| Formula | Symmetry | System | Functional | Remark | Result |
|---|---|---|---|---|---|
| Sc$_{12}$In$_3$Sn | P4/mmm | substitutional Cd impurity at the In site ($\mathrm{Cd_{In}}$) (site 1 of 2), 1 in 6 | HSE12s | - | density of states within about 0.4 eV of the Fermi energy 1.268 states/eV per atom |
| Ca3Ag2Al7 | R-3m | - | DFT-r2SCAN | - | density of states within about 0.4 eV of the Fermi energy 0.362 states/eV per atom |
| La$_2$AgGa$_{10}$ | C2/m | - | DFT-HSE06 | - | density of states within about 0.4 eV of the Fermi energy 0.249 states/eV per atom |
| Au$_4$In$_3$Sn$_3$Sb$_2$ | Cm | - | mBEEF | - | density of states within about 0.4 eV of the Fermi energy 0.379 states/eV per atom |
| In$_2$GaBSb$_4$ | Pmm2 | - | r2SCAN-L | - | density of states within about 0.4 eV of the Fermi energy 0.071 states/eV per atom |
| Ti$_3$PtSi$_4$ | Pm | - | HISS | - | density of states within about 0.4 eV of the Fermi energy 0.381 states/eV per atom |
| InGa$_5$N$_5$Sb | P3m1 | - | DFT-r2SCAN | - | density of states within about 0.4 eV of the Fermi energy 0.097 states/eV per atom |
| BaZnAl$_3$ | I4mm | neutral Zn vacancy ($\mathrm{V_{Zn}}$), 45-atom cell | HSE03 | - | density of states within about 0.4 eV of the Fermi energy 0.328 states/eV per atom |
| Sr2Au4ZnGe3 | P-4m2 | - | DFT-PBEsol | - | density of states within about 0.4 eV of the Fermi energy 0.406 states/eV per atom |
| PdGeTe | P213 | neutral Ge-on-Pd antisite, 24-atom cell | DFT-r2SCAN | - | density of states within about 0.4 eV of the Fermi energy 0.327 states/eV per atom |
| CaCuO$_2$ | P4/mmm | substitutional Ga impurity at the Cu site ($\mathrm{Ga_{Cu}}$), 1 in 8 | DFT-r2SCAN | - | density of states within about 0.4 eV of the Fermi energy 0.149 states/eV per atom |
| Ta$_5$MoN$_6$ | P31m | neutral N vacancy ($\mathrm{V_{N}}$) (next to 5 Ta), 36-atom cell | BEEF-vdW | - | density of states within about 0.4 eV of the Fermi energy 0.285 states/eV per atom |
| H-phase Ti$_2$AlC | - | substitutional Si impurity at the C site ($\mathrm{Si_{C}}$), 1 in 8 | DFT-r2SCAN | - | density of states within about 0.4 eV of the Fermi energy 0.401 states/eV per atom |
| SrCa$_2$YSe$_4$ | P2/m | neutral native Sr interstitial ($\mathrm{Sr_{i}}$), 32-atom cell | rev-vdW-DF2 | - | density of states within about 0.4 eV of the Fermi energy 0.342 states/eV per atom |
| Ta$_3$Ir$_5$ | Cmmm | neutral Ta vacancy ($\mathrm{V_{Ta}}$) (next to 8 Ir and 4 Ta), 32-atom cell | DFT-HSE06 | - | density of states within about 0.4 eV of the Fermi energy 0.446 states/eV per atom |
| CsCl-type VRu | - | substitutional Cr impurity at the vanadium site ($\mathrm{Cr_{V}}$), 1 in 16 | DFT-PBEsol | - | density of states within about 0.4 eV of the Fermi energy 1.375 states/eV per atom; spin polarization near the Fermi level 6.70 %; M$_{tot}$ per cell 4.656 μ_B; maximum spin magnetic moment on a single atom 2.479 μ_B |
| Y4C5 | Pbam | - | vdW-DF2 | doubtful: the cell's symmetry or starting geometry may have kept it from a lower structure | density of states within about 0.4 eV of the Fermi energy 0.382 states/eV per atom |
| WMn$_2$ | P6$_3$/mmc | - | DFT (LDA) | - | density of states within about 0.4 eV of the Fermi energy 1.274 states/eV per atom |
| Y$_5$TiN$_6$ | C2/m | - | r2SCAN+D3(BJ) | - | density of states within about 0.4 eV of the Fermi energy 0.171 states/eV per atom |
| MgYZn | P31m | - | DFT-r2SCAN | - | density of states within about 0.4 eV of the Fermi energy 0.648 states/eV per atom |
| Ti$_2$NiAs | P-1 | substitutional P impurity at the As site ($\mathrm{P_{As}}$), 1 in 8 | DFT-HSE06 | - | density of states within about 0.4 eV of the Fermi energy 0.502 states/eV per atom |
| BaRhZn$_2$ | R3m | substitutional Co impurity at the Rh site ($\mathrm{Co_{Rh}}$), 1 in 8 | DFT-HSE06 | - | density of states within about 0.4 eV of the Fermi energy 0.440 states/eV per atom |
| Mg$_3$AuAg$_2$ | P-3m1 | - | MS-B86bl | - | density of states within about 0.4 eV of the Fermi energy 0.262 states/eV per atom |
| HfCoGe | P-62c | neutral Ge-on-Co antisite (next to 3 Ge and 6 Hf), 36-atom cell | HSE12s | - | density of states within about 0.4 eV of the Fermi energy 0.234 states/eV per atom |